First-principles data

When the aqueous cleavage of the Si-N bond of Si(NH2)F2-N(SiH3)2 (a cluster model of silicon nitride) by HF2⁻ (3 further explicit waters, etchant at 1 mol/L, associative path) is calculated with ωB97M-V/SMD//B3LYP-D4 (remark: this method missed its lab check), the electronic energy ΔE of the third reaction intermediate (adduct) measured from the separated reactants is -121.3 kJ mol⁻¹, the electronic energy of the 4th TS (H is transferred) minus the sum of the electronic energies of the isolated reactants is -89.6 kJ mol⁻¹, the electronic energy change from the separate reactants to the fourth intermediate (adduct) is -122.9 kJ mol⁻¹, the electronic energy of the fifth transition state relative to the separated reactants (2 H transfers) is -83.3 kJ/mol, the ΔE_elec of the adduct Int5 relative to infinitely separated reactants is -130.0 kJ mol⁻¹ and the electronic energy of the sixth transition state relative to the separated reactants (Si-N breaks) is -111.1 kJ/mol.
We ran ωB97M-V/SMD//B3LYP-D4 on NH3-promoted Si–N hydrolysis of the silicon nitride model cluster Si(NH2)3-N(SiH3)2 in water (associative attack at 1 molar etchant, with 3 more water molecules included explicitly) (remark: this method missed its lab check) and found that its electronic energy ΔE of the third reaction intermediate (adduct) measured from the separated reactants is -31.8 kJ mol⁻¹, its electronic energy of the 4th TS (H is transferred) minus the sum of the electronic energies of the isolated reactants is -4.5 kJ mol⁻¹, its electronic energy change from the separate reactants to the fourth intermediate (adduct) is -22.3 kJ mol⁻¹, its ΔE_elec(separated reactants → TS5, Si–N bond breaking) is -18.8 kJ mol⁻¹ and its electronic energy of the product complex relative to the isolated reactants is -89.1 kJ mol⁻¹.
We ran ωB97M-V/SMD//B3LYP-D4 on the aqueous cleavage of the Si-Si bond of SiH3-SiH3 (a cluster model of silicon) by water (helped by ethylenediamine) (associative attack at 1 molar etchant, with 3 more water molecules included explicitly) (remark: this method missed its lab check) and found that its electronic energy of the third intermediate relative to the separated reactants (with the bond broken and a new group on the center) is -7.0 kJ/mol, its electronic energy of the fourth transition state relative to the separated reactants (2 H transfers) is 23.3 kJ/mol and its electronic energy of the product complex relative to the isolated reactants is -101.8 kJ mol⁻¹.
We ran ωB97M-V/SMD//B3LYP-D4 on H3PO4 attack on a SiF3-OSi(OH)2F cluster representing SiO2 with Si–O bond rupture in aqueous medium (associative attack at 1 molar etchant, with 3 more water molecules included explicitly) (remark: this method missed its lab check) and found that its electronic energy ΔE of the third reaction intermediate (adduct) measured from the separated reactants is -54.7 kJ mol⁻¹, its electronic energy of the fourth transition state relative to the separated reactants (Si-O breaks and H transfer) is -36.1 kJ/mol and its electronic energy of the product complex relative to the isolated reactants is -53.4 kJ mol⁻¹.